Simulation summary

crystal & system & method & remark & transition level below conduction band (+1/0) [eV] & transition level below conduction band (0/-1) [eV] & transition level above valence band (+1/0) [eV] & transition level above valence band (0/-1) [eV] \\
\hline
N_O in low-density a-InGaZnO4 (5.24 g/cm³) & at an O site originally bonded to Zn at 1.99 Å, Zn at 2.00 Å, In at 2.05 Å, In at 2.16 Å & HSE06 hybrid DFT & a learned potential made the glass; not checked against measurements, and a related check on crystals missed; a single hole may be bound too weakly; one site in one model & 0.77 & 1.07 & 1.64 & 1.34 \\